{"formula": "TlMn2SbTe", "sg": "I4mm", "xc": "HSE06 hybrid DFT", "theoretical electronic band gap [eV]": 1.32}
{"formula": "ReVB", "sg": "Ima2", "xc": "r2SCAN meta-GGA", "incompressibility [GPa]": 331}